DFT results

Formula & Symmetry & Method & Remark & Total magnetic moment per atom [μB per atom] \\
\hline
WTeBr$_{4}$ & I4 & r2SCAN+rVV10 & - & 0.0 \\
TlMn2F6 & Fm-3m & DFT-r2SCAN & - & 1.0 \\
Ca2NbN3 & C2/m & DFT-PBE & - & 0.0 \\
RbNaSn2O3 & R32 & DFT-r2SCAN & - & 0.0 \\
Rb$_{2}$MnSe$_{2}$ & Ibam & DFT-PBE & - & 0.0 \\
LiIrAl$_{2}$ & Fm$\bar{3}$m & DFT-PBE & - & 0.0 \\
Sr-åkermanite (Sr$_{2}$MgSi$_{2}$O$_{7}$) & P$\bar{4}$2$_{1}$m & DFT-HSE06 & - & 0.0 \\
CaGeO$_{3}$ & I4/mcm & DFT-r2SCAN & - & 0.0 \\
Li$_{2}$CrN$_{2}$ & Pna2$_{1}$ & DFT-r2SCAN & - & 0.4 \\
Mg2FeH5 & I4/mmm & DFT-r2SCAN & - & 0.0 \\
LuMnV2O6 & #26 & DFT-r2SCAN & - & 0.3 \\
K2Li3InS4 & P42/mcm & DFT-PBE & - & 0.0 \\
W$_{4}$B$_{2}$P$_{3}$ & Pmm2 & DFT-PBE & - & 0.0 \\
Ni(OH)2 & Cm & r2SCAN+rVV10 & - & 0.0 \\
NOCl & Cm & HSE06+D3 & - & 0.0 \\
Dy6Nb5S16 & Cm & DFT-r2SCAN & 4f moments left out & 0.0 \\
Ba2RhNbO6 & P4/mmm & DFT-r2SCAN & - & 0.0 \\
TaNbW2B4 & Pmm2 & DFT-r2SCAN & - & 0.0 \\
Cs$_{2}$KAsF$_{6}$ & Fm$\bar{3}$m & DFT-HSE06 & - & 0.0 \\
Li$_{3}$Ge & Fm$\bar{3}$m & DFT-PBE & - & 0.0 \\
WRe3OsAl5 & P4mm & DFT-r2SCAN & - & 0.0 \\
Re$_{3}$OsIrAl$_{5}$ & P4mm & DFT-r2SCAN & - & 0.0 \\
U$_{2}$Pd$_{2}$Sn & P4/mbm & DFT-r2SCAN & - & 0.0 \\
FrCaBr$_{3}$ & Pm$\bar{3}$m & HSEsol & - & 0.0 \\
Ba$_{2}$Co$_{2}$O$_{5}$ & Pmma & r2SCAN+U & - & 0.0 \\
Ti3RhPt2Ge3 & Imm2 & DFT-r2SCAN & - & 0.0 \\
Th3SiAs2 & P4/nmm & DFT-PBE & - & 0.0 \\
Ca$_{2}$PbF$_{6}$ & P$\bar{6}$2m & DFT-HSE06 & - & 0.0 \\
Cs$_{2}$ZrF$_{6}$ & P$\bar{3}$m1 & r2SCAN+rVV10 & - & 0.0 \\
RbYTe2 & R-3m & DFT-PBE & - & 0.0 \\
LiZnH$_{2}$(BH$_{4}$) & Cc & DFT-PBE & - & 0.0 \\
Ca3PbN & #221 & DFT-PBE & - & 0.0 \\